Simulation summary

metal-insulator-metal stack (monoclinic HfO₂(010), Mo(110) electrodes, O excess of 5.6 atoms/nm²), Mo atom (bonded to 2 O at 2.06 to 2.09 Å and 9 Mo at 2.64 to 3.48 Å; bonded to the added O; in the electrode's outer plane) at interstitial O (1.5 Å outside the electrode's outer plane) in a stack; r2SCAN ΔSCF (remark: atoms' shifts narrowly missed their lab check; one small model of the interface); core-level Mo 3d binding-energy shift (relative to the same atom without the defect): 0.30 eV